Calculated properties

compound; space group; theory; shortest interatomic distance involving Sr [angstrom]
Sr2GeO4; No. 14; DFT (r2SCAN); 2.378